## CuCr2S4 (space group I41/amd), -1% biaxial strain in the (001) plane
optB88-vdW results
magnetization M: 0.72 μB/atom
observed: unstrained CuCr2S4 (spinel, Fd-3m): saturation moment per atom = 0.71 μB (approximate value)